Simulation summary

monoclinic N5 Ti3 V2 in P2/c, #13, double counting: following, bands: pbesol, kelvin: 600 / PBEsol+DMFT at 600 K, paramagnetic / calculated paramagnetic-phase band gap from dynamical mean-field theory 0.0 eV
tetragonal Ba1 Cu2 O5 Y1 in P4/mmm, #123, double counting: following, bands: pbesol, kelvin: 600 / PBEsol+DMFT at 600 K, paramagnetic / calculated paramagnetic-phase band gap from dynamical mean-field theory 0.0 eV / effective mass enhancement from dynamical mean-field theory 1.52 / coefficient of the T-linear electronic heat capacity per formula unit in DMFT 17.3 mJ/(mol K²) / DMFT long-time local moment along one axis in the paramagnetic state, maximum over sites 0.24 μB / largest equal-time local moment along one axis in DMFT 0.90 μB
hexagonal C8 Nb1 in P6/mmm, #191, double counting: fixed, bands: pbesol, kelvin: 600 / PBEsol+DMFT at 600 K with a fixed double counting, paramagnetic / calculated paramagnetic-phase band gap from dynamical mean-field theory 0.0 eV / effective mass enhancement from dynamical mean-field theory 1.50 / coefficient of the T-linear electronic heat capacity per formula unit in DMFT 13.0 mJ/(mol K²) / DMFT long-time local moment along one axis in the paramagnetic state, maximum over sites 0.60 μB / largest equal-time local moment along one axis in DMFT 1.72 μB
tetragonal Mn1 N2 Ti2 in P4/nmm, #129, double counting: following, bands: r2scan, kelvin: 600 / r2SCAN+DMFT at 600 K, paramagnetic / calculated paramagnetic-phase band gap from dynamical mean-field theory 0.0 eV